Calculated properties

| Formula | Space group | Theory | Remark | top zone-centre optical mode [cm-1] |
|---|---|---|---|---|
| Ni3N4 | Fd-3m | PBEsol | without LO-TO splitting | 687 |